Simulation summary

Task: estimate the DFT-r2SCAN result for ZrPdSi₃ (P2/m).
Answer: mean distance d_avg of the 5 nearest atoms from the Pd site 2.373 angstrom